DFT results

r2SCAN+rVV10 gives interstitial P in InTe5 (Cm) a binding energy of one added P atom of -0.44 eV, a volume that one added P atom takes up of 50.8 Å³ and a change of the cell's net moment with one P atom added of 0.00 μB. r2SCAN predicts that Hf2Ni3Si (P63/mmc) has an elongation of the equilibrium shape of 1.03, a flatness of the equilibrium shape of 1, a share of the equilibrium shape on its main form of face of 29.5 %, a mean surface energy of the equilibrium shape of 2.27 J/m², a formation energy of a 5 nm particle of -0.418 eV per atom and a sphericity of the equilibrium shape of 0.98.